{"formula": "palladium ad-atom on a single freestanding sheet of 2H-phase MoS2", "xc": "r2SCAN+rVV10 + spin-orbit coupling", "remark": "such values missed their lab check", "transition level above valence band (+1/0) [eV]": -0.21, "transition level below conduction band (+1/0) [eV]": 1.94, "transition level relative to the vacuum level (+1/0) [eV]": -6.34}
{"formula": "cubic Y2O3", "case": "niobium replacing yttrium, at the 8a Wyckoff position with 6 O nearest neighbours, average distance 2.28 Å", "xc": "hybrid DFT (HSE06)", "remark": "less sure for a partly filled d or f shell; the host's gap may be too narrow", "transition level above valence band (+2/+1) [eV]": 3.61, "transition level below conduction band (+2/+1) [eV]": 2.04, "transition level above valence band (+1/0) [eV]": 4.47, "transition level below conduction band (+1/0) [eV]": 1.18, "transition level above valence band (0/-1) [eV]": 5.05, "transition level below conduction band (0/-1) [eV]": 0.61}
{"formula": "monoclinic ZrO2", "sg": "P2_1/c, no. 14", "case": "chromium replacing zirconium", "xc": "DD-RSH-CAM", "remark": "less sure for a partly filled d or f shell; this method missed its lab check", "transition level above valence band (+2/+1) [eV]": 0.36, "transition level below conduction band (+2/+1) [eV]": 5.92, "transition level above valence band (+1/0) [eV]": 0.82, "transition level below conduction band (+1/0) [eV]": 5.47, "transition level above valence band (0/-1) [eV]": 1.45, "transition level below conduction band (0/-1) [eV]": 4.83}
{"formula": "substitutional nitrogen impurity (N_O) in amorphous In-Ga-Zn-O of composition In:Ga:Zn = 2:1:3", "case": "at an O site originally bonded to Ga at 1.86 Å, Zn at 1.95 Å, Ga at 1.95 Å", "xc": "HSE06 (relaxed in HSE06)", "remark": "a learned potential made the glass; not checked against measurements, and a related check on crystals missed; one site in one model; the glass itself moved as HSE06 relaxed it", "transition level above valence band (+1/-1) [eV]": 1.51}
{"formula": "Si2ON2", "sg": "Cmc2_1, no. 36", "case": "palladium replacing silicon", "xc": "G₀W₀@r2SCAN + r2SCAN relaxation energies", "remark": "less sure for a partly filled d or f shell; an unsure finite-size correction; the host's gap may be too narrow; not converged with the cell's size; not checked against measurements", "transition level above valence band (-2/-3) [eV]": 5.37, "transition level above valence band (-3/-4) [eV]": 6.22}
{"formula": "substitutional N on the O site in amorphous In-Ga-O (In:Ga = 1:5)", "case": "at an O site with original bond lengths of 1.87 and 1.89 Å (Ga–O) and 2.13 Å (In–O)", "xc": "hybrid DFT (HSE06)", "remark": "a learned potential made the glass; not checked against measurements, and a related check on crystals missed; one site in one model", "transition level above valence band (+1/-1) [eV]": 1.92}
{"formula": "titanium ad-atom on a single freestanding sheet of 2H-phase WSe2", "xc": "rev-vdW-DF2", "remark": "the same atoms are lower as another defect; such values missed their lab check", "transition level above valence band (+1/0) [eV]": 0.74, "transition level below conduction band (+1/0) [eV]": 0.86, "transition level relative to the vacuum level (+1/0) [eV]": -4.58, "transition level above valence band (0/-1) [eV]": 1.69, "transition level below conduction band (0/-1) [eV]": -0.09, "transition level relative to the vacuum level (0/-1) [eV]": -3.62}
{"formula": "B4C", "sg": "Cm, no. 8", "case": "nitrogen interstitial", "xc": "hybrid DFT (HSE06)", "remark": "a lower state may be missing; the host's gap may be too narrow; this method missed its lab check", "transition level above valence band (0/-1) [eV]": 1.14, "transition level below conduction band (0/-1) [eV]": 2.65}
{"formula": "ZrSiO4", "sg": "I4_1/amd, no. 141", "case": "bismuth replacing zirconium", "xc": "DD-RSH-CAM", "remark": "spin-orbit coupling matters here, and is left out; a charge may not be stable; this method missed its lab check", "transition level above valence band (+1/0) [eV]": 2.71, "transition level below conduction band (+1/0) [eV]": 5.26, "transition level above valence band (0/-1) [eV]": 2.77, "transition level below conduction band (0/-1) [eV]": 5.21}
{"formula": "3C-SiC", "sg": "F-43m, no. 216", "case": "tantalum interstitial", "xc": "G₀W₀@r2SCAN + r2SCAN relaxation energies", "remark": "a lower state may be missing; spin-orbit coupling matters here, and is left out; less sure for a partly filled d or f shell; an unsure finite-size correction; not converged with the cell's size; not checked against measurements", "transition level above valence band (+3/+2) [eV]": 1.18}
{"formula": "polar orthorhombic HfO2", "sg": "Pca2_1, no. 29", "case": "carbon replacing hafnium", "xc": "G₀W₀@r2SCAN + r2SCAN relaxation energies", "remark": "the carriers may be the host's own; a charge may not be stable; the host's gap may be too narrow; the carriers probably lie mostly on the host's atoms; not converged with the cell's size; not checked against measurements", "transition level above valence band (+4/+3) [eV]": 0.92}
{"formula": "α-Ge", "case": "substitutional selenium", "xc": "hybrid DFT (HSE06)", "remark": "an unsure finite-size correction; a charge may not be stable; spin-orbit coupling matters here, and is left out; this method missed its lab check", "transition level above valence band (+2/+1) [eV]": 0.28, "transition level below conduction band (+2/+1) [eV]": 0.48, "measured": "Ge (Fd-3m): defect level above the valence band 0.22 eV (single crystal, for Se, Se+ level, double donor, Hall effect), defect level below the conduction band 512 meV (for Se, double donor, singly ionised state D+ (+/++), substitutional)"}
{"formula": "ScAl7N8", "sg": "Cm", "case": "Hf on Sc's site, an ordered alloy", "xc": "DD-RSH-CAM", "remark": "spin-orbit coupling matters here, and is left out; less sure for a partly filled d or f shell; a lower state may be missing; this method missed its lab check", "transition level above valence band (+1/0) [eV]": 5.45, "transition level below conduction band (+1/0) [eV]": 0.56}
{"formula": "quartz (SiO2)", "sg": "P3_221, no. 154", "case": "gallium–hydrogen defect pair (Ga(Si)–H(i)), total spin moment of 1 μB in the -1 charge state and 0 μB in the -2 charge state, with a metastable structure in the -2 charge state", "xc": "hybrid DFT (HSE06)", "remark": "it has rearranged away from the named sites; one charge is never the lowest (negative U); the pair isn't bound at some charges", "transition level above valence band (-1/-2) [eV]": 6.62, "transition level below conduction band (-1/-2) [eV]": 1.20}
{"formula": "beta-Si3N4", "sg": "P6_3/m, no. 176", "case": "carbon interstitial, total spin moment of 1 μB in the -1 charge state and 0 μB in the -2 charge state, with a metastable structure in the -2 charge state", "xc": "DFT (r2SCAN)", "remark": "this method missed its lab check", "transition level above valence band (-1/-2) [eV]": 3.18, "transition level below conduction band (-1/-2) [eV]": 1.81}
{"formula": "Si-I", "case": "gallium–indium defect pair (Ga(Si)–In(Si)), global-minimum configuration found for each charge state", "xc": "DD-r2SCAN", "transition level above valence band (0/-1) [eV]": 0.58, "pressure coefficient of the transition level's height above the valence band (0/-1) [meV/GPa]": -6, "pressure coefficient of the transition level's depth below the conduction band (0/-1) [meV/GPa]": -11}